At the r2SCAN level, NdTmSiO5 in P21/c (remark: 4f moments left out) shows a net magnetic moment μ of 0.00 μB/atom. At the r2SCAN+rVV10 level, CsPdBr3 in P21/c shows a net magnetic moment μ of 0.00 μB/atom. According to PBE, CsPtPb4 intermetallic in P4/nbm has a net magnetic moment μ of 0.00 μB/atom. At the r2SCAN+U level, the barium nickel gallium oxide Ba5Ni3Ga2O14 in P-3m1 shows a net magnetic moment μ of 0.00 μB/atom. At the r2SCAN level, double perovskite Ca2LuNbO6 shows a net magnetic moment μ of 0.00 μB/atom. At the r2SCAN+rVV10 level, Cd3GeSe5 in C2221 shows a net magnetic moment μ of 0.00 μB/atom. At the r2SCAN+rVV10 level, strontium stannate in Imma shows a net magnetic moment μ of 0.00 μB/atom. According to r2SCAN, RbHo3Al10C10 in P-3m1 (remark: 4f moments left out) has a net magnetic moment μ of 0.00 μB/atom. At the r2SCAN+rVV10 level, HgAs2O6 in P-31m shows a net magnetic moment μ of 0.00 μB/atom. According to r2SCAN+rVV10, ZnS in P4/nmm has a net magnetic moment μ of 0.00 μB/atom. According to r2SCAN, Mg4Ga3B6 in Pmmm has a net magnetic moment μ of 0.00 μB/atom. At the r2SCAN level, lanthanum zinc titanate in Fm-3m shows a net magnetic moment μ of 0.00 μB/atom. According to r2SCAN, the cesium scandium tungsten oxide CsScW2O8 in P-3m1 has a net magnetic moment μ of 0.00 μB/atom. At the r2SCAN+rVV10 level, Na2SnTeO6 in R3 shows a net magnetic moment μ of 0.00 μB/atom. At the optB86b-vdW level, 3R-tungsten diselenide shows a net magnetic moment μ of 0.00 μB/atom. At the PBEsol level, La2RhCuAs2 in P-6m2 shows a net magnetic moment μ of 0.00 μB/atom.